Simulation summary

compound	space group	functional	remark	ΔHf [eV/atom]
PbSnSe2	R3m	DFT (LDA)	-	-0.27
Ga2Al2P3Sb	Pm	rSCAN	doubtful: it includes the strain energy of another functional's geometry	-0.51